First-principles data

## BaInNbO6Sr (#216)
DD-r2SCANH with spin-orbit coupling results
computed bandgap: 6.07 eV

## As3Na3Pd (#62)
r²SCAN results
computed bandgap: 0.00 eV

## Cu7N16NaP8 (#82)
B3LYP results
computed bandgap: 4.04 eV

## Al2CdPt (#63)
r²SCAN results
computed bandgap: 0.00 eV